Calculated properties

LAK on r2SCAN geometries run on P-4m2 phase of GaAlAs₂ with magnesium substituted for 6.25% of its gallium atoms (6.8×10²⁰ dopants per cm³), non-SOC calculation, ordered alloy host at its undoped r2SCAN lattice constants, periodic neutral impurity array (remark: the same calculation in HSE06 missed its lab check) finished: calculated host band gap change from the same number of free holes alone (jellium countercharge, no dopant atoms) = 0.009 eV, shift of the absorption edge to higher energy in the dopant-free host with the same number of holes in jellium = 0.226 eV, m*_opt (undoped host + jellium, same hole concentration) = 0.500 m₀, bare plasma frequency ωp of the pristine host at equal hole density in a uniform neutralising background = 1.37 eV
ωB97M-V//r2SCAN+rVV10 run on GaSb(110) surface without adsorbates, reaction GeH4(g) → GeH3* + H* (dissociative adsorption; GeH3 goes to the Ga atom and H to the Sb atom) at two bonded surface atoms (bare Ga and bare Sb), surface cell area 1.58 nm² (remark: not checked against measurements) finished: adsorption energy before reaction (negative if bound) = -0.38 eV, reaction energy from separated reactants to product = -0.09 eV, product energy referenced to the separated reactants, at the energetically preferred site found = -0.71 eV
DD-r2SCAN run on α-Al₂O₃, Ge-vacancy pair (GeAl–VO), M_tot = 1 μ_B at q = +2, M_tot = 0 μ_B at q = +1 (remark: one charge is never the lowest (negative U)) finished: offset ΔQ of the potential energy curve minima for charge states +2 and +1 = 3.93 amu^½ Å, max. atomic displacement, +2/+1 = 0.43 angstrom
harmonic transition-state theory on optB88-vdW//rev-vdW-DF2 run on reaction Rh(EtCp)(chd)* → Rh(cyclo[CH2CHCHCHCHCH])(EtCp)* + H* on Rh(211) precovered with 7.3 CO per nm², 1.78 nm² cell, chd: 1,3-cyclohexadiene (remark: the same calculation in rev-vdW-DF2 missed its lab check on clean surfaces' barriers; the barrier may be far too high, as the path may not begin at the reactant's lowest pose; the barrier may be too low, as DFT didn't follow the whole path; may be too fast, as any rise to the separated fragments isn't counted) finished: log₁₀ of the forward rate constant kf (s⁻¹) at 200 °C = -5.0, log₁₀ of the forward rate constant kf (s⁻¹) at 300 °C = -1.8, log₁₀ of the forward rate constant kf (s⁻¹) at 400 °C = 0.4, log10 of the reactive uptake coefficient at 300 °C, excluding site blocking by the layer = 0.0